DFT results

- LiSr2RuN4 [P21/m]: r2SCAN meta-GGA main component Vzz of the EFG tensor at Li 0.059 ×10²¹ V/m², asymmetry parameter of the electric field gradient at Li 0.21, Li quadrupolar coupling magnitude 0.057 MHz, max. NQR freq. (Li) 0.029 MHz, main component Vzz of the EFG tensor at Ru -7.26 ×10²¹ V/m², asymmetry parameter of the electric field gradient at Ru 0.02
- Ag8Se2S [Cm]: r2SCAN meta-GGA main component Vzz of the EFG tensor at Se 8.44 ×10²¹ V/m², asymmetry parameter of the electric field gradient at Se 0.74, main component Vzz of the EFG tensor at S 7.38 ×10²¹ V/m², asymmetry parameter of the electric field gradient at S 0.65, S quadrupolar coupling magnitude 12.4 MHz, max. NQR freq. (S) 6.61 MHz